Calculated properties

ErNiSi3 [Cmmm] / r²SCAN / D_calc: 6.47 g/cm3 / E_compound − E_competing phases: -16 meV/atom / DOS(EF): 0.24 per eV per atom
Cd₄Te₂SeS [I4̄2m] / r2SCAN+rVV10 / D_calc: 5.56 g/cm3 / E_compound − E_competing phases: 26 meV/atom / cohesive energy: 2.62 eV atom⁻¹
Mo₂Zr₂C₃ [C2/m] / r²SCAN / D_calc: 7.40 g/cm3 / E_compound − E_competing phases: 6 meV/atom / cohesive energy: 7.12 eV atom⁻¹ / DOS(EF): 0.43 per eV per atom
zircon VLuO₄ / r²SCAN / D_calc: 6.30 g/cm3 / E_compound − E_competing phases: -195 meV/atom / cohesive energy: 6.64 eV atom⁻¹ [measured: density = 6.266 g/cm³ (zircon-type, single crystal, 296 K, X-ray density, single-crystal X-ray diffraction)]
Cu₆Pd₁₂Mn [R3̄] / r²SCAN / D_calc: 10.73 g/cm3 / E_compound − E_competing phases: 27 meV/atom / cohesive energy: 4.12 eV atom⁻¹ / DOS(EF): 0.78 per eV per atom
UNi4Pt [F-43m] / r²SCAN / D_calc: 14.02 g/cm3 / E_compound − E_competing phases: -51 meV/atom / cohesive energy: 5.36 eV atom⁻¹ / DOS(EF): 0.65 per eV per atom
SnCdAg₂Te₄ [I4̄2m] / r²SCAN / D_calc: 5.85 g/cm3 / E_compound − E_competing phases: -4 meV/atom / cohesive energy: 2.66 eV atom⁻¹
Ir₂ScB₂ [Fddd] / r²SCAN / D_calc: 10.86 g/cm3 / E_compound − E_competing phases: 96 meV/atom / cohesive energy: 6.85 eV atom⁻¹ / DOS(EF): 0.51 per eV per atom
Sc₄AsTe₃ [P3̄m1] / r2SCAN+rVV10 / D_calc: 5.56 g/cm3 / E_compound − E_competing phases: 10 meV/atom / cohesive energy: 4.88 eV atom⁻¹ / DOS(EF): 0.49 per eV per atom
aluminate sodalite Al₆Cd₄O₁₂S / r²SCAN / D_calc: 4.01 g/cm3 / E_compound − E_competing phases: -7 meV/atom / cohesive energy: 5.30 eV atom⁻¹
InScS₃ [R3m] / r2SCAN+rVV10 / D_calc: 3.65 g/cm3 / E_compound − E_competing phases: 50 meV/atom / cohesive energy: 4.66 eV atom⁻¹
BaCo₂As₂O₈ [R3̄] / r2SCAN+U / D_calc: 5.19 g/cm3 / E_compound − E_competing phases: -28 meV/atom
Al₃PdY₃Ge₂ [P6̄2m] / r²SCAN / D_calc: 5.57 g/cm3 / E_compound − E_competing phases: -24 meV/atom / cohesive energy: 4.78 eV atom⁻¹ / DOS(EF): 0.37 per eV per atom
SrGa2P2 [R-3m] / r2SCAN+rVV10 / D_calc: 4.34 g/cm3 / E_compound − E_competing phases: 13 meV/atom / cohesive energy: 3.81 eV atom⁻¹
In₆HgCs [P4/mmm] / r²SCAN / D_calc: 6.93 g/cm3 / E_compound − E_competing phases: 1 meV/atom / cohesive energy: 2.12 eV atom⁻¹ / DOS(EF): 0.31 per eV per atom
Ga₄Sb₃As [I4̄2m] / r2SCAN+rVV10 / D_calc: 5.56 g/cm3 / E_compound − E_competing phases: 15 meV/atom / cohesive energy: 3.20 eV atom⁻¹
PbCa₂O₄ [Pbam] / r2SCAN+rVV10 / D_calc: 6.11 g/cm3 / E_compound − E_competing phases: -46 meV/atom / cohesive energy: 5.13 eV atom⁻¹
half-Heusler RhScTe / r2SCAN+rVV10 / D_calc: 7.48 g/cm3 / E_compound − E_competing phases: -80 meV/atom / cohesive energy: 5.38 eV atom⁻¹
rock-salt ZrB [Fm-3m] / r²SCAN / D_calc: 5.72 g/cm3 / cohesive energy: 6.36 eV atom⁻¹ / DOS(EF): 0.552 per eV per atom [measured: density = 6.7 g/cm³ (NaCl type, X-ray)]
RhNi₄La [Cmmm] / r²SCAN / D_calc: 8.99 g/cm3 / E_compound − E_competing phases: 6 meV/atom / cohesive energy: 4.96 eV atom⁻¹ / DOS(EF): 0.77 per eV per atom
RuLaCa₂O₆ [Pc] / r²SCAN / D_calc: 5.22 g/cm3 / E_compound − E_competing phases: -18 meV/atom / cohesive energy: 5.86 eV atom⁻¹
CuYAs₂ [P4/nmm] / optB86b-vdW / D_calc: 6.77 g/cm3 / E_compound − E_competing phases: -47 meV/atom / DOS(EF): 0.22 per eV per atom
Ga₂Te₃ [Cc] / r2SCAN+rVV10 / D_calc: 5.52 g/cm3 / E_compound − E_competing phases: -3 meV/atom / cohesive energy: 3.08 eV atom⁻¹ [measured: Ga2Te3 (F-43m): cohesive energy = 3.04 eV per atom (heats of formation); Ga2Te3 (cubic, F-43m): density = 5.57 g/cm³ (298 K)]
MgSb₂Te₄ [R3̄m] / r2SCAN+rVV10 / D_calc: 5.85 g/cm3 / E_compound − E_competing phases: 17 meV/atom / cohesive energy: 2.86 eV atom⁻¹